Formula  Symmetry  Case  Functional  N(E) within ~0.2 eV of E_F [states/eV per atom]  E_strained − E_unstrained [meV atom⁻¹]  avg. in-plane stress (+ = tension) [GPa]
Pt3PdSi4  Pm  (001) in-plane biaxial strain of -1.6%  GGA-PBE  0.250  6.228  -4.153